Computed values

formula  system  functional  remark  min. Hf-O bond distance [Å]  distance from Hf to its farthest bonded O neighbor [Å]  Hf–O bond length to the adsorbate [Å]
bare monoclinic HfO2(001)  surface Hf atom (bonded to 5 O, and to O of the adsorbate; 1.1 Å below the adsorbate-free surface's top heavy atom; one of 2 alike) beside intact adsorbed RuO4, coverage 0.95 per nm²  r2SCAN+rVV10  the surface is metastable, as it has a lower form; a bond of the surface opens  1.95  2.31  2.20